When TiNbN2 [I4_1/amd, No. 141] is calculated with PBE, the density of states within about 0.2 eV of the Fermi level is 0.477 states/eV per atom.
We ran optB86b-vdW on the (11-20) surface of Ca2N [R-3m] (8.9 Å film) and found that its density of states within about 0.2 eV of the Fermi level is 0.354 states/eV per atom.
When the (111) facet of L12 Co3Al (d_slab = 4.1 Å) is calculated with PBEsol, the density of states within about 0.2 eV of the Fermi level is 1.121 states/eV per atom, the spin polarisation near the Fermi level is -70.56 % and the largest spin moment on one atom is 1.583 μB.
When the (010) facet of CoPtNi [Imm2, No. 44] (d_slab = 8.9 Å) is calculated with optB88-vdW, the density of states within about 0.2 eV of the Fermi level is 1.289 states/eV per atom, the spin polarisation near the Fermi level is -64.24 % and the largest spin moment on one atom is 1.915 μB.
We ran PBE on the (100) facet of lithium iron arsenide [P4/nmm, No. 129] (d_slab = 7.6 Å) and found that its density of states within about 0.2 eV of the Fermi level is 0.634 states/eV per atom, its spin polarisation near the Fermi level is -29.98 % and its largest spin moment on one atom is 2.107 μB.
We ran PBE on Li5Al4 [P-3m1, No. 164] and found that its density of states within about 0.2 eV of the Fermi level is 0.145 states/eV per atom.
When a two-dimensional crystal of 2H-lanthanum dibromide (2L) is calculated with PBE+D3, the density of states within about 0.2 eV of the Fermi level is 1.452 states/eV per atom.
When the (10-10) surface of Ta2TiC3 [P-3m1] (10.8 Å film) is calculated with PBE, the density of states within about 0.2 eV of the Fermi level is 0.308 states/eV per atom.